Simulation summary

Calculations on trigonal GaSiO$_{3}$(10$\bar{1}$1) surface [P$\bar{3}$1m] (10.1 Å film) with r2SCAN meta-GGA yield an E$_{vac}$ − E$_{CBM}$ of 3.45 eV.

With r2SCAN meta-GGA, we obtain for CuMnNiGeO₆ [R3, #146] (remark: not the ground state) a density of states within about 0.4 eV of the Fermi energy of 0.239 states/eV per atom, a degree of spin polarisation around E$_{F}$ of -95.39 % and a maximum local spin moment of 2.856 μB.